DFT results

At the DD-PBE0 on HSE06 geometries level, a Ge dopant on a P site (Ge$_{\mathrm{P}}$) in zinc blende gallium phosphide (No. 216) (charge 0, spin 1/2, about C1 symmetry, nucleus: P with 4 Ga at 2.35 to 2.37 Å, 3.91 Å from the atom with the most spin) (remark: sensitive to the k-mesh; the isotropic part lacks core polarization) shows an isotropic component of the phosphorus-31 hyperfine tensor of 17.8 MHz and an axial hyperfine parameter b of phosphorus-31 (with A∥ = a + 2b) of 19.1 MHz.